Computed values

DFT (r2SCAN) predicts that cubic BeFe2P in Fm-3m has a reflectance at 450 nm of 51 %, a reflectance at 550 nm of 53 %, a reflectance at 633 nm of 46 % and a reflectance at 650 nm of 46 %.
DFT (r2SCAN) gives stannite-type CoCu2GeSe4 an effective hole mass parallel to the ab plane of 0.73 m₀ and a c-axis hole mass m_h,c of 4.2 m₀.
DFT (r2SCAN) predicts that Ce2Ac3UN6 in C2/m has a cell volume per atom of 17.9 Å³/atom.
hybrid DFT (HSE06) gives tetragonal KCsCl2F2 in I4mm a calculated direct gap E_g^dir of 4.60 eV and a calculated electronic band gap E_g with SOC included of 4.48 eV.
r2SCAN+rVV10 gives C14H16N2OS in P21 a ΔE_hull of 235 meV/atom, a cohesive energy per atom of 4.77 eV atom⁻¹ and a D_calc of 1.34 g/cc.
r2SCAN+rVV10 predicts that AuCH5SBr3 in P1 has a plasma frequency ω_p of 2.80 eV, an RMS Fermi velocity of 10.6 ×10⁵ m/s, a ρ·λ of 66.0 ×10⁻¹⁶ Ω m², a minimum unscreened plasma frequency of 0.28 eV, a Drude plasma energy (maximum over directions) of 4.83 eV and a ρλ product along the best axis of 22.2 ×10⁻¹⁶ Ω m².
DFT (r2SCAN) predicts that tetragonal CsNiC2N2Br in I4/mmm has an EFG V_zz (Cs) of 7.60 ×10²¹ V/m², an EFG asymmetry (Cs) of 0.00, an unsigned quadrupole coupling constant (QCC) of Cs of 0.630 MHz, a highest nuclear quadrupole resonance frequency of cesium of 0.135 MHz, an EFG V_zz (C) of -5.45 ×10²¹ V/m² and an EFG asymmetry (C) of 0.08.
DFT (r2SCAN) predicts that orthorhombic In8Ag3Ba3 in Immm has a PDOS(E_F) of barium 5d orbitals per eV per atom of Ba of 0.54, a PDOS(E_F) of silver 4d orbitals per eV per atom of Ag of 0.044, a PDOS(E_F) of indium 5s orbitals per eV per atom of In of 0.051 and a PDOS(E_F) of indium 5p orbitals per eV per atom of In of 0.34.
DFT (r2SCAN) predicts that tetragonal ZrLa4N5 in I4 has a closest Zr–N contact distance of 2.06 Å and a closest La–N contact distance of 2.51 Å.
DFT (r2SCAN) gives Sm2Mo4O15 in P-1 a K_0 of 62 GPa.
r2SCAN+U+rVV10 predicts that monoclinic CrBr2Cl in C2/m has an in-plane m_e* of 6.6 m₀, a DOS effective mass m_d* of the conduction band of 4.5 m₀, a conduction-band effective DOS at room temperature of 2.4e+20 cm⁻³, an energy separation to the next conduction band of the same spin of 0.00 eV, an energy of the opposite-spin conduction band minimum above the CBM of 1.10 eV and a hole effective mass m_h* of 2.2 m₀.
r2SCAN+rVV10 gives trigonal Al3DyCl12 in P3_112 an electron mass parallel to the c-axis of 28 m₀.